Computed values

- a free-standing (-111) film of 6 cation layers cut from monoclinic (P21/c) HfO2, bare, doped with 1 Nb for Hf and 1 N for O per 44 Å² cell, dopants in the outermost cation layer: r²SCAN+rVV10 (remark: not checked against measurements) average ECN of Nb 5.4, mean Nb bond distance 2.012 Å, avg. Nb partial charge (Bader) 2.69 e, mean number of cations bound to N 4, mean N bond distance 2.130 Å, avg. N partial charge (Bader) -1.54 e